Computed values

When 119Sn Mössbauer spectroscopy of tetragonal BaMg$_{2}$Sn$_{2}$ [I4/mmm] is calculated with r²SCAN, the isomer shift against CaSnO3 or SnO2 (Sn) is 1.89 mm/s, the quadrupole splitting (Sn) is -1.51 mm/s, the field gradient Vzz (Sn) is 18.2 ×10²¹ V/m² and the field gradient's asymmetry (Sn) is 0.00.
When triclinic LiNp$_{4}$O$_{12}$ [P$\bar{1}$] is calculated with HSE, the theoretical band gap is 2.75 eV.
When tetragonal Ca$_{2}$ScPt$_{4}$Ga$_{3}$ [P$\bar{4}$m2] is calculated with r²SCAN, the electrons per atom (filled shells, Ga 4p) is 2.5 and the band centre from the Fermi level (filled shells, Ga 4p) is -3.36 eV.
When monoclinic PbCr$_{4}$S$_{8}$ [C2/m] is calculated with r²SCAN, the theoretical band gap with spin-orbit coupling is 0.00 eV.
When monoclinic Cu$_{2}$MnCl$_{6}$ [P2$_{1}$/c] is calculated with r2SCAN+U, the formation energy is -0.97 eV per atom.
We ran r²SCAN on tetragonal La$_{2}$Co$_{5}$AlB$_{2}$ [P4/mbm] and found that its volume is 13.4 Å³ per atom.
When hexagonal K$_{5}$V$_{3}$Br$_{12}$ [P$\bar{6}$2m] is calculated with r2SCAN+U+rVV10, the magnetisation is 0.16 T and the spin polarisation at Fermi level is 100 %.
When cubic LiCu$_{3}$MnSe$_{4}$ [P$\bar{4}$3m] is calculated with r²SCAN, the interband ε2 (3 eV) is 3.6 and the interband ε2 (5 eV) is 3.6.
When trigonal Ta$_{3}$Mn$_{8}$In [P3m1] is calculated with r²SCAN, the states at the Fermi level per eV per atom of its element (Ta 5d) is 0.72, the states at the Fermi level per eV per atom of its element (Mn 3d) is 0.59, the states at the Fermi level per eV per atom of its element (In 5s) is 0.027 and the states at the Fermi level per eV per atom of its element (In 5p) is 0.15.
We ran HSE on trigonal Ba$_{3}$Ga$_{2}$SnO$_{8}$ [P$\bar{3}$m1] and found that its theoretical band gap is 3.94 eV.
We ran r²SCAN on tetragonal SrSc$_{2}$Pt$_{3}$ [P4/mmm] and found that its field gradient Vzz (Sr) is -8.38 ×10²¹ V/m², its field gradient's asymmetry (Sr) is 0.00, its quadrupole coupling size (Sr) is 61.8 MHz, its highest NQR line (Sr) is 10.3 MHz, its field gradient Vzz (Sc) is 1.15 ×10²¹ V/m² and its field gradient's asymmetry (Sc) is 0.00.
We ran r2SCAN+rVV10 on trigonal Ba$_{2}$CrTiSe$_{6}$ [P$\bar{3}$m1] and found that its mean Bader basin volume (Ba) is 27.0 Å³, its mean Bader basin volume (Cr) is 10.2 Å³, its mean Bader basin volume (Ti) is 9.4 Å³ and its mean Bader basin volume (Se) is 29.8 Å³.